Simulation summary

formula & system & functional & remark & result \\
\hline
reaction Si2H6* → 2 SiH3* on Co/Si-terminated CoSi(100) precovered with 3.2 Me-amd per nm² & 1.56 nm² cell, Me-amd: N,N'-dimethylacetamidinate & rev-vdW-DF2 & the layer has a lower arrangement that the search missed; the saddle has no imaginary mode on a rigid slab & silicon–silicon distance in the transition structure (bond being broken) 3.37 Å; net QTAIM charge on the adsorbate in the transition state -0.18 e; zero-point energy contribution to the forward activation barrier -0.01 eV \\
the reaction Si2H6* → 2 SiH3* on Si-terminated tetragonal WSi2(112) precovered with 9.6 CO per nm² & 1.24 nm² cell & rev-vdW-DF2 & the layer has a lower arrangement that the search missed; the saddle has no imaginary mode on a rigid slab; the surface itself rearranges; counts from the reactant's rearranged layer; the top may be too high, as its layer is in a higher form than the reactant's; the search may have missed a lower arrangement of the layer; may include a further rebuilding of the surface; the layer is metastable; DFT didn't follow the whole path & silicon–silicon distance in the transition structure (bond being broken) 3.23 Å; net QTAIM charge on the adsorbate in the transition state 0.16 e; zero-point energy contribution to the forward activation barrier 0.03 eV \\
Si$_2$H$_6$* splitting into 2 SiH$_3$* on Si-terminated NiSi$_2$(111) precovered with 15.6 Si per nm² & slab cell with a surface area of 1.15 nm² & rev-vdW-DF2 & - & silicon–silicon distance in the transition structure (bond being broken) 2.65 Å; magnitude of the imaginary frequency at the transition state in the rigid-slab approximation 291 cm⁻¹; net QTAIM charge on the adsorbate in the transition state -0.07 e; zero-point energy contribution to the forward activation barrier -0.04 eV \\
SiH$_3$SiH(ads) → SiH$_3$(ads) + SiH(ads) on ZrSi$_2$(021) (Si termination, axis order c < a < b) & - & rev-vdW-DF2 & the barrier may be far too high, as the path may not begin at the reactant's lowest pose; the path may not begin at the reactant's pose & silicon–silicon distance in the transition structure (bond being broken) 2.57 Å; magnitude of the imaginary frequency at the transition state in the rigid-slab approximation 121 cm⁻¹; net QTAIM charge on the adsorbate in the transition state -0.36 e; zero-point energy contribution to the forward activation barrier -0.02 eV \\